Ir4ZrCaSi4 [P4/mmm, no. 123] was studied in r2SCAN meta-GGA, where its magnetic moment per atom equals 0.00 μB/atom.

Within r²SCAN+D4, YCl3 [R-3, no. 148] is found to have a calculated smallest direct gap of 5.45 eV.

Within r²SCANh, NaLi2BeAlS4 [P21] (no spin) is found to have a formation enthalpy of -1.40 eV/atom.

Within r²SCAN+rVV10, InLa2Se4Br [C2/m, no. 12] is found to have a calculated density of 6.13 g/cm³, an energy above the convex hull of competing phases of 47 meV/atom and a cohesion energy of 4.70 eV/atom.

Within r²SCAN+rVV10, CuTe2Cl [P2_1, no. 4] is found to have a shear modulus of elasticity of 8 GPa and an elastic modulus of 20 GPa.

Co3O5B [P2/m, no. 10] was studied in PBE+U, where its formation enthalpy equals -1.65 eV/atom.

Ba3P14 [P-3] was studied in HSE06 hybrid DFT, where its calculated band gap equals 1.97 eV.

Within DFT (PBE), AuEuGe [Imm2, no. 44] is found to have a largest local moment of 6.78 μB, a net magnetization of 1.21 T, a Fermi-level spin polarization magnitude of 64 % and a ferromagnetic stabilization energy relative to the lowest competing magnetic order of 11 meV per magnetic atom.

NdLi [Pm-3m, no. 221] was studied in r2SCAN meta-GGA, where its atomic volume equals 28.4 A^3/atom.

Sc4Ni7Si6 [Im-3m] was studied in r2SCAN meta-GGA, where its K0 equals 145 GPa.

TaO2Te [P2_1/m, no. 11] was studied in r2SCAN meta-GGA, where its calculated density equals 7.12 g/cm³ and its cohesion energy equals 6.12 eV/atom.

Within HSE06 with spin-orbit coupling, PtRbCsAs2 [Cmcm, no. 63] is found to have a ΔEg (smallest vertical gap minus band gap, HSE06 with SOC) of 0.12 eV and a decrease in the HSE06 bandgap on including SOC of 0.02 eV.

Co6LiGe2Si2P2 [P6/mmm, no. 191] was studied in DFT (PBE), where its atomic volume equals 11.9 A^3/atom.

Within r²SCAN+D4, BiAg5Se4 [P2/c, no. 13] is found to have a formation enthalpy of -0.17 eV/atom.

Within r²SCAN+U, FeHPO3 [P-1] (remark: the magnetic order is undecided) is found to have a magnetic moment per atom of 0.00 μB/atom.

IrGd [Cmcm, no. 63] was studied in r2SCAN meta-GGA (remark: the magnetic order is undecided), where its largest local moment equals 7.06 μB, its net magnetization equals 0.00 T, its Fermi-level spin polarization magnitude equals 0.0 % and its ferromagnetic stabilization energy relative to the lowest competing magnetic order equals -3 meV per magnetic atom.